## CaMgGe (Pnma), (001) slab, 8.3 Å thick layer
HSEsol+SOC results
calculated smallest direct gap: 0.342 eV

## Fe₃Pt (P6₃/mmc)
DFT (r2SCAN) results
formation energy: -0.14 eV per atom

## PoHgSe₂ (C2/m), free-standing 2D crystal, 3-layer slab
MGGAC results
ionization potential: 5.42 eV

## LaY₂InO (P4/mmm), neutral boron in an interstitial position, 30-atom supercell, referenced to the pure elements
hybrid DFT (HSE06) results
remark: doubtful: it includes the strain energy of another functional's geometry
formation energy: 0.34 eV